Simulation summary

compound; space group; case; functional; result
gallium phosphide (GaP); F-43m; recoil event initiated on the phosphorus sublattice, primary knock-on atom with 4 bonds to Ga, given 15.7 eV of kinetic energy roughly 3° from [110], 33° from head-on with a bonded neighbor, aimed 0.2 Å wide of the P atom 3.9 Å ahead, one 144-atom simulation at 0 K; r²SCAN molecular dynamics; "time of maximum potential energy 112.7 fs; recoil atom displacement at peak potential energy 3.61 Å; shortest Ga-Ga interatomic distance in the supercell during the trajectory 2.27 Å; minimum Ga–P distance reached in the cell 1.72 Å; shortest P-P interatomic distance in the supercell during the trajectory 1.94 Å"
antimony telluride (Sb2Te3); -; recoil event initiated on the tellurium sublattice, quintuple-layer tetradymite, 3 bonded Sb, 140 atoms at 0 K with the r2SCAN+rVV10 lattice, PKA direction roughly 3° from [0001], 53° from pointing at a bonded neighbour, its line passing 2.3 Å from the Te atom 3.8 Å ahead, a single 11.9 eV recoil event; r²SCAN molecular dynamics; "time of maximum potential energy 318.9 fs; recoil atom displacement at peak potential energy 2.30 Å; shortest Sb-Sb interatomic distance in the supercell during the trajectory 3.22 Å; minimum Sb–Te distance reached in the cell 2.52 Å; shortest Te-Te interatomic distance in the supercell during the trajectory 2.77 Å"